Simulation summary

AgTi4 in I4/mmm, +1.5% [100]/[001] shear strain by r2SCAN meta-GGA → density of states within about 0.2 eV of the Fermi level 1.214 states/eV per atom, energy relative to the unstrained cell 0.813 meV/atom, shear stress 1.041 GPa
NaNb2O6Rb in Pm by SG4 (remark: doubtful: the cell's symmetry or starting geometry may have kept it from a lower structure) → mean electron effective mass 0.42 m_e
AgKLiTe4V in I-4 by PET-MAD-S 1.6+D3(BJ) (machine-learned potential) → volume 31.4 Å³/atom
CaO3 in Aea2, (001) in-plane biaxial strain of +1.5% by HSE06 hybrid DFT → computed smallest direct gap 4.634 eV